Calculated properties

Task: estimate the a fit to the RPA's screening (on r2SCAN's bands) result for Ba2Sr2Bi2O9 (P-3m1).
Answer: inverse screening length 1.34 Å⁻¹

Task: estimate the r2SCAN+rVV10 result for orthorhombic Tb₂Se₂S (Immm) (remark: 4f moments left out).
Answer: net magnetization 0.00 μ_B/atom

Q: What does r2SCAN+rVV10 give for Sr2CuO2F2 (I4/mmm)?
A: The largest atomic magnetic moment is 0.47 μ_B, the magnetic polarization J is 0.00 T and the ferromagnetic stabilization energy relative to the lowest competing magnetic order is -33 meV per magnetic atom.

Q: What does DFT-r2SCAN give for monoclinic Tl₃CsF₄ (Cm)?
A: The volume per atom is 24.0 Å^3/atom.

Q: What does HSE06, on r2SCAN's cells give for hexagonal LiKTe (P6₃/mmc)?
A: The rate of change of the HSE06 band gap with pressure is 214.8 meV per GPa.

Task: estimate the BEEF-vdW result for LiAgMnS2 (I212121).
Answer: calculated energy gap 1.63 eV

Q: What does DFT-r2SCAN give for tetragonal ThSc₂SrO₆ (P4/nbm)?
A: The formation energy per atom is -3.73 eV/atom.

Task: estimate the DFT-r2SCAN result for LiPb2O2Br (Pmmn).
Answer: volume per atom 22.4 Å^3/atom

Q: What does G₀W₀@r2SCAN give for wadeite-type potassium tetrasilicate?
A: The calculated E_g,dir − E_g (G0W0, no excitonic effects) is 0.37 eV.

Task: estimate the r2SCAN+rVV10 result for tetragonal LuLiTe₂ (P4̄2₁m).
Answer: calculated smallest direct band-gap energy E_g,dir 1.25 eV

Task: estimate the an optimally tuned hybrid (PBE-based, with a spin-orbit correction) result for cubic thallium(I) iodide.
Answer: calculated band gap indirectness (E_dir − E_g) from the optimally tuned hybrid 0.96 eV

Task: estimate the DFT-r2SCAN result for monoclinic Na₄N₂H₄ (Cm).
Answer: net magnetization 0.00 μ_B/atom